Compound; Space group; Functional; Heat of formation [eV atom⁻¹]
potassium actinium telluride (KAcTe₂); No. 166; r2SCAN+rVV10; -1.76
sodium tungsten oxide (NaW₂O₆); No. 123; r2SCAN; -2.34
K3CrCl5; C2/c; r2SCAN+U+rVV10; -1.92
CoNbCl6; P312; r2SCAN+U; -1.32
manganese nickel germanide (Mn₂Ni₃Ge); No. 194; r2SCAN+rVV10; -0.32
manganese bismuth antimonide (Mn₄Bi₃Sb); No. 187; r2SCAN; -0.09
YOS; No. 139; PBE; -2.58
Cs4Au3PH2; Amm2; r2SCAN+rVV10; -0.35